Calculated properties

4H-germanium, shear strain of +3.6% between the [1-100] and [11-20] directions; PET-MAD-S 1.6 (machine-learned potential); elastic strain energy 3.302 meV per atom; τ_shear 1.324 GPa
MnFe2 intermetallic (C2/m), -2.25% strain along the [100] axis, no transverse cell relaxation; MEAM (force field) (remark: doubtful); elastic strain energy 4.804 meV per atom; uniaxial stress σ (positive in tension) -5.859 GPa
scandium tantalate (Cmc2_1), under biaxial strain of -0.8% in the (100) plane; GGA-PBE; elastic strain energy 1.308 meV per atom; avg. in-plane stress (+ = tension) -1.595 GPa
platinum nickel germanide (Pt2NiGe2) (Amm2), uniaxial strain ε = +0.5% along [100]; MACE-MPA-0 (machine-learned potential); elastic strain energy 0.166 meV per atom; uniaxial stress σ (positive in tension) 0.686 GPa
Sn2GeSi (Cm), +1.6% uniaxial strain along [100], other dimensions held; GFN1-xTB (tight binding); elastic strain energy 2.254 meV per atom; uniaxial stress σ (positive in tension) 1.593 GPa
AgCuS (Cmcm), -2.4% biaxial strain in the (010) plane; PET-OMAD-S+D3(BJ) (machine-learned potential) (remark: doubtful: it relaxed to a cell whose proportions differ from the given one's by over 8%); elastic strain energy 6.174 meV per atom; avg. in-plane stress (+ = tension) -2.525 GPa
PbMo6Se4S4 (P-1), under biaxial strain of +1% in the (001) plane; GFN1-xTB (tight binding); elastic strain energy 0.936 meV per atom; avg. in-plane stress (+ = tension) 0.862 GPa
TaW3S6Te2 (P-6m2), +3% biaxial strain in the (0001) plane, other dimensions held; PBE+D3(BJ); elastic strain energy 25.28 meV per atom; avg. in-plane stress (+ = tension) 6.819 GPa
potassium aluminum ruthenium oxide (KAlRu2O6) (Imm2), under biaxial strain of -0.5% in the (001) plane; GGA-PBEsol; elastic strain energy 0.544 meV per atom; avg. in-plane stress (+ = tension) -1.431 GPa
aluminum nitride (P6_3/mmc), uniaxial strain ε = -0.75% along [11-20]; MEAM (force field); elastic strain energy 0.701 meV per atom; uniaxial stress σ (positive in tension) -3.383 GPa
beta-silicon nitride (P6_3/m), +3% biaxial strain in (11-20), no Poisson relaxation; PET-OMAD-S+D3(BJ) (machine-learned potential); elastic strain energy 31.55 meV per atom; avg. in-plane stress (+ = tension) 15.30 GPa
lanthanum bismuth aluminum oxide (LaBiAl2O6) (I-42m), under biaxial strain of -1.5% in the (001) plane; CHGNet 0.3.0 (machine-learned potential); elastic strain energy 4.729 meV per atom; avg. in-plane stress (+ = tension) -4.445 GPa
Fe2BaP2I2 (Immm), uniaxial strain ε = +0.5% along [100]; MACE-MPA-0 (machine-learned potential) (remark: doubtful: it relaxed to a cell whose proportions differ from the given one's by over 8%); elastic strain energy 0.117 meV per atom; uniaxial stress σ (positive in tension) 0.229 GPa
Ta2Nb2AsP3 (C2), +2% uniaxial strain along [100]; r²SCAN; elastic strain energy 7.263 meV per atom; uniaxial stress σ (positive in tension) 7.169 GPa
CsGeI2Br (Pmmm), under biaxial strain of +0.8% in the (001) plane; SevenNet-0 (machine-learned potential); elastic strain energy 0.554 meV per atom; avg. in-plane stress (+ = tension) 0.267 GPa
gallium aluminum antimonide (GaAlSb2) (R3m), uniaxial strain ε = -3% along [11-20]; GGA-PBEsol; elastic strain energy 6.931 meV per atom; uniaxial stress σ (positive in tension) -2.562 GPa
Pd2Na intermetallic (P6_3/mmc), +2.4% biaxial strain in (0001), no Poisson relaxation; PET-MAD-S 1.6 (machine-learned potential); elastic strain energy 11.79 meV per atom; avg. in-plane stress (+ = tension) 4.119 GPa
La2Se2HI (Pmm2), -1% biaxial strain in the (100) plane; PET-OMat-S (machine-learned potential); elastic strain energy 0.945 meV per atom; avg. in-plane stress (+ = tension) -0.524 GPa
La2Ti2O7 (Cmc21), +1.2% shear strain between [010] and [100]; r²SCAN; elastic strain energy 0.448 meV per atom; τ_shear 0.906 GPa
Zr6CN3 (R3), +2.25% uniaxial strain along [0001]; PET-OMAD-S (machine-learned potential); elastic strain energy 7.072 meV per atom; uniaxial stress σ (positive in tension) 6.541 GPa
W3Mo intermetallic (P2/m), uniaxial strain ε = +1.5% along [100]; DFT-LDA (remark: doubtful); elastic strain energy 3.651 meV per atom
Al2NP (P3m1), +4.5% shear strain between [0001] and [1-100]; GGA-PBEsol; elastic strain energy 4.380 meV per atom; τ_shear 2.049 GPa
TiNiAl2 intermetallic (Pmc2_1), under biaxial strain of +3% in the (100) plane; PET-MAD-S 1.6 (machine-learned potential); elastic strain energy 14.84 meV per atom; avg. in-plane stress (+ = tension) 5.283 GPa
In4PAsSb2 (Cm), under biaxial strain of +2% in the (001) plane; MACE-MPA-0 (machine-learned potential); elastic strain energy 4.815 meV per atom; avg. in-plane stress (+ = tension) 1.197 GPa
Ag5CuSn2 intermetallic (Pmm2), uniaxial strain ε = -0.75% along [100]; MACE-MPA-0 (machine-learned potential); elastic strain energy 0.170 meV per atom; uniaxial stress σ (positive in tension) -0.398 GPa
magnesium titanate (C2/m), under biaxial strain of +3% in the (001) plane; MACE-MPA-0+D3(BJ) (machine-learned potential); elastic strain energy 15.03 meV per atom; avg. in-plane stress (+ = tension) 6.853 GPa
In2PAs (I-42d), under biaxial strain of +2.4% in the (100) plane; PET-MAD-S 1.6+D3(BJ) (machine-learned potential); elastic strain energy 6.846 meV per atom; avg. in-plane stress (+ = tension) 1.710 GPa
hcp La (P63/mmc), -1.6% biaxial strain in the (0001) plane; revPBE+D3(BJ) (remark: doubtful); elastic strain energy 3.062 meV per atom
alpha-SnO (P4/nmm), +3.6% biaxial strain in the (001) plane; r²SCAN+rVV10; elastic strain energy 24.53 meV per atom; avg. in-plane stress (+ = tension) 6.078 GPa
K2MnF4 (I4/mmm), -1% biaxial strain in the (001) plane; SevenNet-l3i5+D3(BJ) (machine-learned potential); elastic strain energy 0.890 meV per atom; avg. in-plane stress (+ = tension) -0.872 GPa
NaH2AlCO5 (Imma), uniaxial strain ε = -2% along [001]; PET-OMat-S (machine-learned potential); elastic strain energy 0.851 meV per atom; uniaxial stress σ (positive in tension) -1.381 GPa
Cd4SSeTe2 (P3m1), under biaxial strain of -0.75% in the (0001) plane; MACE-MPA-0 (machine-learned potential); elastic strain energy 0.800 meV per atom; avg. in-plane stress (+ = tension) -0.530 GPa